MoPtNi in Imm2 by PBE => DOS within ~0.2 eV of EF 0.673 states/eV per atom, mean magnitude of the group velocity on the Fermi surface 4.225 10⁵ m/s
BaSi2 (11-20) in P6/mmm, 12.3 Å thin film by PBEsol => DOS within ~0.2 eV of EF 0.380 states/eV per atom
Pt2LaGeSi in Pmm2 by PBE => DOS within ~0.2 eV of EF 0.531 states/eV per atom
NiAs-type CrTe in P63/mmc, (10-10) surface, 10.5 Å film by PBEsol => DOS within ~0.2 eV of EF 0.589 states/eV per atom, spin polarization near EF 34.67 %, maximum local spin moment 3.527 Bohr magnetons
CdI2-type FeBr2 in P-3m1, sheet, 3 layers by LDA => DOS within ~0.2 eV of EF 1.021 states/eV per atom, spin polarization near EF -100 %, maximum local spin moment 3.442 Bohr magnetons
Si3GeSn2 in Cm by PBE => DOS within ~0.2 eV of EF 0.093 states/eV per atom
Co3Ir in P63/mmc by PBE => DOS within ~0.2 eV of EF 1.245 states/eV per atom, spin polarization near EF -4.48 %, maximum local spin moment 1.501 Bohr magnetons
Ru4Cu3Al3 in C2/m, (100) surface, 21.8 Å film by r²SCAN => DOS within ~0.2 eV of EF 0.704 states/eV per atom
Zr2CN in P-3m1 by PBE => DOS within ~0.2 eV of EF 0.336 states/eV per atom, mean magnitude of the group velocity on the Fermi surface 4.876 10⁵ m/s
NbPSe (100) in Immm, 8.6 Å thin film by r²SCAN => DOS within ~0.2 eV of EF 0.462 states/eV per atom
WNbGe2Si2, slab cut parallel to the (100) plane, roughly 12 angstroms thick, using the ordered phase's crystallographic axes, outermost germanium atoms replaced by platinum by PBEsol => DOS within ~0.2 eV of EF 0.492 states/eV per atom
L21 FeRu2Si (110), 6.3 Å thin film by PBE => DOS within ~0.2 eV of EF 0.960 states/eV per atom, spin polarization near EF 6.17 %, maximum local spin moment 3.011 Bohr magnetons
ZrSnS2Se2 in Cm by LDA => DOS within ~0.2 eV of EF 0.216 states/eV per atom
W2Ti (100) in Fmmm, 7.8 Å thin film by PBEsol => DOS within ~0.2 eV of EF 0.992 states/eV per atom
MnP-type PdSi in Pnma by r2SCAN+rVV10+SOC => DOS within ~0.2 eV of EF 0.224 states/eV per atom
CaGe (001) in Cmcm, 11.8 Å thin film by LDA (remark: doubtful) => DOS within ~0.2 eV of EF 0.246 states/eV per atom